DFT results

Compound & Space group & Case & Method & Remark & Result & measured \\
\hline
CuLuSn & No. 194 & - & DFT-r2SCAN & - & lattice parameter a 4.450 Å; unit cell dimension c 7.168 Å & a = 4.457, c = 7.093 Å (CaIn2 type) \\
polar orthorhombic (Pca21) HfO2 with Ca on 3.12% of the cation sites and compensating vacancies on 1.56% of the O sites & - & (111) film at +3% biaxial strain, one quasi-random Hf31CaO63 cell & DFT-PBEsol & not checked against measurements & lattice parameter a 5.299 Å; b-axis lattice parameter 5.086 Å; c-axis length 5.105 Å & - \\
CPbTi$_2$ MAX phase & - & - & DFT-PBEsol & - & lattice parameter a 3.1872 Å; unit cell dimension c 13.8278 Å & a = 3.2, c = 13.81 Å (MAX phase) \\
wurtzite AlN with 4.17% Ca and 2.08% Ta on the cation sublattice & - & zero stress, one Al$_{45}$Ca$_2$TaN$_{48}$ special quasirandom structure (SQS) & DFT-PBEsol & not checked against measurements & lattice parameter a 3.149 Å; c-axis length 5.013 Å & - \\
zinc blende AlN with Mg on 33.3% of the cation sites and Ta on 16.7% of the cation sites & - & stress-free, one quasi-random Al24Mg16Ta8N48 cell & r2SCAN+rVV10 & not checked against measurements & lattice parameter a 4.552 Å & - \\
oxygen-deficient ferroelectric o-phase Hf$_{0.25}$Zr$_{0.75}$O$_2$ (Pca2_1), uncompensated, O-site vacancy fraction 1.56% & - & zero stress, one Zr$_{24}$Hf$_8$O$_{63}$ special quasirandom structure (SQS) & DFT-PBEsol & not checked against measurements & lattice parameter a 5.248 Å; b-axis lattice parameter 5.043 Å; c-axis length 5.054 Å & - \\
layered hexagonal (held flat) GaN with As on 8.33% of the anion sites & - & no external stress, supercell composition Ga$_{48}$N$_{44}$As$_4$ & DFT-PBEsol & not checked against measurements & lattice parameter a 3.353 Å; c-axis length 5.000 Å & - \\
yttrium-doped Al$_{0.67}$Sc$_{0.33}$N, rocksalt phase, doping level 12.5% of cation sites & - & zero stress, one Al$_{26}$Sc$_{16}$Y$_6$N$_{48}$ special quasirandom structure (SQS) & DFT (LDA) & not checked against measurements & lattice parameter a 4.305 Å & - \\